crystal & case & method & remark & height-matched single-line IR intensity gained per simulation cell [km/mol] \\
\hline
H/Si(001)-(2×1) & gain peak (mostly the symmetric B-H stretch of BH2 bonded to two Si) in the infrared difference spectrum (after less before, reacting groups only, field normal to the surface, 20 cm-1 line width) of the step BH3(g) + H* → BH2* + H2(g) (at a surface Si atom), 2.4 nm² cell & r2SCAN+rVV10 & not checked against measurements; this method's intensities are noisy on Si and Ge, and weak ones by twofold or more; the product may have lower forms & 13 \\